Simulation summary

Compound; Symmetry; System; Theory; Average nearest-neighbor outward relaxation at the defect site [Å]; Maximum atomic displacement in the host lattice [Å]
aluminum antimonide; -; neutral Sb antisite on the Al site (Sb_Al), 32-atom cell; DFT (PBEsol); 0.263; 0.263
BiGa2InP2; P3m1; neutral Bi antisite on the Ga site (Bi_Ga) (next to 3 Bi and 1 P), 24-atom cell; DFT (PBEsol); 0.279; 1.586
MoSe3TaTe; P3m1; neutral Mo antisite on the Te site (Mo_Te), 24-atom cell; rev-vdW-DF2; -0.132; 0.311
ordered Zr0.5Ti0.5N; R-3m; neutral Zr antisite on the Ti site (Zr_Ti), 28-atom cell; DFT (PBE); 0.052; 0.053
AgCuLa2Sb4; P-4m2; neutral Sb monovacancy (V_Sb) (site 2 of 3), 32-atom cell; DFT (PBE); -0.017; 0.057
Al2InN6Sc2Y; P1; neutral In antisite on the Sc site (In_Sc) (site 1 of 2), 36-atom cell; DFT (PBE); 0.070; 0.134
O4TiV; Pc; neutral Ti monovacancy (v_Ti), 36-atom cell; DFT (PBE); 0.132; 0.453
L-SbOF; Pnma; neutral O vacancy, 24-atom cell; r2SCAN+D3(BJ); -0.067; 0.332
KPd2O3; R-3m; neutral K vacancy, 24-atom cell; r2SCAN meta-GGA; 0.053; 0.068
ordered Hf0.75Zr0.25O2; Amm2; neutral Hf monovacancy (V_Hf) (site 2 of 2), 24-atom cell; DFT (PBE); 0.122; 0.195
ordered Ge1.5Si1.5N4; R3; neutral Ge monovacancy (V_Ge), 28-atom cell; DFT (PBEsol); 0.000; 0.121
C3HfNZr3; R3m; neutral C monovacancy (V_C) (site 2 of 3), 32-atom cell; r2SCAN meta-GGA; 0.074; 0.077
MoS2Se2Ta; P3m1; neutral Mo monovacancy (V_Mo), 24-atom cell; PBE+D3(BJ); 0.000; 0.102
Hf3ZrN4; I4/mmm; neutral N vacancy (next to 4 Hf and 2 Zr), 32-atom cell; DFT (PBE); 0.016; 0.042
Al2GaIn3P6; P3m1; neutral P monovacancy (V_P) (site 3 of 6), 36-atom cell; DFT (PBEsol); -0.321; 0.348
D019 Co3W; P6_3/mmc; neutral Co antisite on the W site (Co_W), 24-atom cell; DFT (PBE); -0.019; 0.027